chd ligand loss on Ru(10-15) (RuO(chd)* → RuO* + chd*), chd: 1,3-cyclohexadiene by harmonic transition-state theory on RPBE//rev-vdW-DF2 → lg(k_fwd/s⁻¹) at 200 °C 8.9, lg(k_fwd/s⁻¹) at 300 °C 9.7, lg(k_fwd/s⁻¹) at 400 °C 10.2, log10 of the reverse rate coefficient in s⁻¹ per surface site at 300 °C, for unit coverages of the reacting species 3.9